Calculated properties

compound; space group; system; theory; remark; result
Pb3CdSn2Se6 (lead cadmium tin selenide); Cmmm, orthorhombic; -; LDA; doubtful; N(E) within ~0.4 eV of EF 0.075 states/eV per atom
IrIn intermetallic; Pm-3m, cubic; (001) in-plane biaxial strain of +3%, no out-of-plane cell relaxation; GGA-PBE; -; "avg. NN distance rNN 2.877 Å; minimum first-shell distance around Ir 2.877 Å; maximum distance from Ir to its first-shell neighbors 2.877 Å"
SbO2; Fm-3m; -; MS2; -; "N(E) within ~0.2 eV of EF 0.463 states/eV per atom; average Fermi velocity 3.909 10⁵ m/s"
ScBN2; R-3m, rhombohedral; -; SevenNet-0 (machine-learned potential); without LO-TO splitting; highest Γ-point phonon frequency 946 cm^-1
SnSiO3; Pm-3m, cubic; -; MACE-MPA-0 (machine-learned potential); -; "G_VRH 63.03 GPa; modulus of elasticity (Hill average) 169.8 GPa; c11 199.6 GPa; c12 177.7 GPa; c44 161.3 GPa; Poisson's ratio (Hill) 0.347"
TiMo; R-3m; -; GGA-PBE; -; "N(E) within ~0.2 eV of EF 1.307 states/eV per atom; average Fermi velocity 3.995 10⁵ m/s; energy per atom referenced to the Pmm2 structure 259.8 meV/atom"
Na2Li2VO4 (sodium lithium vanadium oxide); Cmcm, orthorhombic; -; PBE+U; -; volume 13 Å^3/atom
ReMoS2Te2; P-6m2, hexagonal; -; r2SCAN+D3(BJ); -; "unit-cell parameter a 3.395 Å; lattice parameter c 12.99 Å; theoretical density 7.702 g cm⁻³; avg. NN distance rNN 2.553 Å"